DFT results

zinc-blende SiGe (No. 216)
functional: DFT (LDA)
remark: doubtful: it includes the strain energy of another functional's geometry
ΔE_mix vs. Fd-3m Si and Fd-3m Ge: 13.59 meV/atom

SiGe7 (No. 215)
functional: DFT-PBEsol
ΔE_mix vs. Fd-3m Si and Fd-3m Ge: 8.033 meV/atom